r²SCAN predicts that TiCoNiAl in P4mm has a DOS near E_F (about ±0.2 eV) of 0.419 states/eV per atom, an average band velocity magnitude at E_F of 4.432 10⁵ m/s, a spin polarization near E_F of 37.21 % and a highest spin magnetic moment among all atomic sites of 1.347 Bohr magnetons.
r²SCAN gives PbCaRu2O6 in I-42m a DOS near E_F (about ±0.2 eV) of 0.325 states/eV per atom, a spin polarization near E_F of -81.38 % and a highest spin magnetic moment among all atomic sites of 1.443 Bohr magnetons.
GGA-PBEsol gives monoclinic PtNi3Si4 in Pm (+0.75% biaxial strain in the (001) plane) a DOS near E_F (about ±0.2 eV) of 0.261 states/eV per atom, a ΔE vs. the undeformed cell of 1.306 meV atom⁻¹ and a mean in-plane normal stress in the tension-positive convention of 2.249 GPa.
GGA-PBE gives trigonal TiWN in P3m1 (+3% uniaxial strain along [0001], other dimensions held) a DOS near E_F (about ±0.2 eV) of 0.472 states/eV per atom, an average band velocity magnitude at E_F of 4.995 10⁵ m/s, a ΔE vs. the undeformed cell of 14.09 meV atom⁻¹ and a σ (uniaxial, tension positive) of 11.94 GPa.
DFT-LDA predicts that hexagonal TiMoGe2 in P-6m2 has a DOS near E_F (about ±0.2 eV) of 0.554 states/eV per atom and an average band velocity magnitude at E_F of 3.758 10⁵ m/s.
GGA-PBEsol gives cubic HfV3N4 in Pm-3m a DOS near E_F (about ±0.2 eV) of 0.817 states/eV per atom, a G_Hill of 179.9 GPa, an aggregate Young's modulus Y (VRH) of 452.8 GPa, a single-crystal elastic constant C11 of 670.5 GPa, a single-crystal elastic constant C12 of 134.1 GPa and a single-crystal elastic constant C44 of 136.9 GPa.
GGA-PBEsol gives VNbO4 in Cmmm (-3% uniaxial strain along [100]) a DOS near E_F (about ±0.2 eV) of 0.682 states/eV per atom, a spin polarization near E_F of 86.08 %, a highest spin magnetic moment among all atomic sites of 1.553 Bohr magnetons, a ΔE vs. the undeformed cell of 14.19 meV atom⁻¹ and a σ (uniaxial, tension positive) of -11.89 GPa.
GGA-PBE predicts that trigonal CdMnTe2 in P-3m1 (remark: not the ground state) has a DOS near E_F (about ±0.2 eV) of 0.307 states/eV per atom, an average band velocity magnitude at E_F of 3.630 10⁵ m/s, a spin polarization near E_F of 12.17 % and a highest spin magnetic moment among all atomic sites of 4.207 Bohr magnetons.
PBE+D3 predicts that LiAlPI in P63mc (-2% biaxial strain in the (0001) plane) (remark: doubtful) has a DOS near E_F (about ±0.2 eV) of 0.153 states/eV per atom.
vdW-DF predicts that monoclinic ordered Si0.5Ge0.125Sn0.375 in P2 has a DOS near E_F (about ±0.2 eV) of 0.020 states/eV per atom.
GGA-PBE gives tetragonal TiTaNb2N4 in P4/mmm (at 6 GPa) a DOS near E_F (about ±0.2 eV) of 0.454 states/eV per atom.
SCAN gives tetragonal Sr2RuNbO6 in P4/mmm a DOS near E_F (about ±0.2 eV) of 0.466 states/eV per atom and a highest spin magnetic moment among all atomic sites of 0.000 Bohr magnetons.
LAK predicts that hexagonal InAl3C3 in P-6m2 (+1.5% uniaxial strain along [1-100]) has a DOS near E_F (about ±0.2 eV) of 0.160 states/eV per atom.
PBE+D3(BJ) gives hexagonal LiCu2 in P6/mmm a DOS near E_F (about ±0.2 eV) of 0.294 states/eV per atom.
SCAN predicts that TaWCSi in C2/m (+1.2% biaxial strain in the (001) plane) has a DOS near E_F (about ±0.2 eV) of 0.354 states/eV per atom, a ΔE vs. the undeformed cell of 5.607 meV atom⁻¹ and a mean in-plane normal stress in the tension-positive convention of 6.008 GPa.
optB86b-vdW predicts that hexagonal PdSe in P63/mmc has a DOS near E_F (about ±0.2 eV) of 0.466 states/eV per atom and an average band velocity magnitude at E_F of 4.857 10⁵ m/s.
GGA-PBE predicts that cubic LiPd2Sn in Fm-3m has a DOS near E_F (about ±0.2 eV) of 0.412 states/eV per atom and an average band velocity magnitude at E_F of 8.454 10⁵ m/s.
GGA-PBEsol predicts that hexagonal Zr4Al3 in P6/mmm (+2.4% biaxial strain in the (0001) plane, other dimensions held) has a DOS near E_F (about ±0.2 eV) of 0.515 states/eV per atom, a ΔE vs. the undeformed cell of 18.66 meV atom⁻¹ and a mean in-plane normal stress in the tension-positive convention of 6.077 GPa.
GGA-PBEsol predicts that a sheet of ZrTe2 (-0.5% uniaxial strain along a shortest lattice vector) has a DOS near E_F (about ±0.2 eV) of 0.344 states/eV per atom, a ΔE vs. the undeformed cell of 0.224 meV atom⁻¹ and a uniaxial stress as force per unit width (positive for tension) of -0.255 N/m.
DFT-LDA predicts that orthorhombic TaNb2 in Fmmm (-2.4% biaxial strain in the (001) plane) has a DOS near E_F (about ±0.2 eV) of 1.466 states/eV per atom and an average band velocity magnitude at E_F of 4.624 10⁵ m/s.
vdW-DF-C09 gives rhombohedral Ti5C2N3 in R-3m a DOS near E_F (about ±0.2 eV) of 0.317 states/eV per atom.
LDA (VWN) predicts that tetragonal SnCdS2 in P4/mmm has a DOS near E_F (about ±0.2 eV) of 0.180 states/eV per atom and an average band velocity magnitude at E_F of 7.482 10⁵ m/s.
SCAN gives SrPb2Si2 in P-3m1 a DOS near E_F (about ±0.2 eV) of 0.213 states/eV per atom.
rSCAN predicts that delta′-NbN in P63/mmc (+1% biaxial strain in the (0001) plane) has a DOS near E_F (about ±0.2 eV) of 0.201 states/eV per atom, an average band velocity magnitude at E_F of 4.472 10⁵ m/s, a ΔE vs. the undeformed cell of 4.672 meV atom⁻¹ and a mean in-plane normal stress in the tension-positive convention of 7.036 GPa.
WC predicts that orthorhombic IrAgCuIn in Pmmm (-2.25% biaxial strain in the (001) plane, other dimensions held) has a DOS near E_F (about ±0.2 eV) of 0.252 states/eV per atom and an average band velocity magnitude at E_F of 7.061 10⁵ m/s.
r²SCAN gives trigonal CoNiAs2 in P-3m1 a DOS near E_F (about ±0.2 eV) of 0.638 states/eV per atom and an average band velocity magnitude at E_F of 4.520 10⁵ m/s.
GGA-PBE predicts that orthorhombic MnCoNi6 in Pmm2 (+4.5% uniaxial strain along [001]) has a DOS near E_F (about ±0.2 eV) of 1.145 states/eV per atom, a spin polarization near E_F of -63.70 %, a highest spin magnetic moment among all atomic sites of 3.289 Bohr magnetons, a ΔE vs. the undeformed cell of 14.56 meV atom⁻¹ and a σ (uniaxial, tension positive) of 9.116 GPa.
LAK predicts that orthorhombic HfTiW2Mo2 in Imm2 (on the lattice of HfZrW2Mo2) has a DOS near E_F (about ±0.2 eV) of 0.419 states/eV per atom.
PBE+D3 predicts that InZnAs in F-43m (on the lattice of LiZnAs) has a DOS near E_F (about ±0.2 eV) of 0.266 states/eV per atom and an average band velocity magnitude at E_F of 11.15 10⁵ m/s.
DFT-LDA gives tetragonal CuNi2O3 in I4/mmm a DOS near E_F (about ±0.2 eV) of 0.862 states/eV per atom and a highest spin magnetic moment among all atomic sites of 0.000 Bohr magnetons.
r²SCAN gives AuPb2Sn2 in Ccc2 (+1% biaxial strain in the (001) plane) a DOS near E_F (about ±0.2 eV) of 0.517 states/eV per atom, a ΔE vs. the undeformed cell of 0.540 meV atom⁻¹ and a mean in-plane normal stress in the tension-positive convention of 0.394 GPa.
GGA-PBE predicts that tetragonal ScNbMnCo in P4mm (on the lattice of ScVMnCo) (remark: doubtful) has a DOS near E_F (about ±0.2 eV) of 0.402 states/eV per atom.